Calculated properties

A surface F atom (bonded to Si, and to Al of the adsorbate; 0.1 Å above the adsorbate-free surface's top heavy atom) beside intact adsorbed AlMe3 on Si(100)-(2×1) with two F atoms per dimer, one at each end (coverage 0.85 per nm²) was studied in r²SCAN+rVV10 (remark: at best metastable, as a reacted form is lower), where its bond length F-Si equals 1.66 Å and its bond length F-Al (to the adsorbate) equals 2.07 Å. F on C's site next to Sc on Si's site in 4H-SiC (P63mc) (4H polytype, charge 0, C1 but nearly Cs symmetry) was studied in HSE06 at r²SCAN's lattice, where its bond length F-Si (at the defect) equals 1.630 Å. Within r²SCAN+rVV10, an F atom (bonded to Si; accepting an H bond from O) of intact adsorbed SiF4 on OH-terminated m-ZrO2(-111) (4.5 bridging OH nm⁻²) (coverage 0.75 per nm²) (remark: a bond of the surface opens) is found to have a bond length F-Si of 1.68 Å, a hydrogen-bond length from H to its acceptor (accepted from O) of 1.67 Å and a height above the adsorbate-free surface's top heavy atom of 1.1 Å. Within HSE06 at r²SCAN's lattice, the F-Si pair (FO–SiGe) in alpha-quartz GeO2 (charge +1, C1 symmetry) is found to have a bond length F-Si (at the defect) of 1.582 Å.